First-principles data

Crystal & Space group & Case & Functional & Theoretical direct band gap [eV] & Median optical transition energy [eV] \\
\hline
Al$_{2}$Ga$_{2}$NAs$_{3}$ & P-4m2 & +2.25% biaxial strain in (001), no Poisson relaxation & HSE06 & 1.173 & 5.074 \\